First-principles data

fluorite-type SiO2 (space group Fm-3m), at a pressure of 8 GPa / BKS (force field) / enthalpy relative to the Pa-3 structure 374.8 meV/atom